| crystal | symmetry | case | theory | eQV_zz/h at the ⁷⁵As nucleus [MHz] | site spin magnetisation (Voronoi-cell integration) [electrons] |
|---|---|---|---|---|---|
| zinc-blende GaAs | F4̄3m | O-on-As substitution next to a Ga vacancy, charge 0, spin 1, about Cs symmetry, nucleus: As with 4 Ga at 2.45 to 2.48 Å, 4.13 Å from the atom with the most spin, mean of 2 alike | r²SCAN on HSE06 geometries | 14.4 | 0.040 |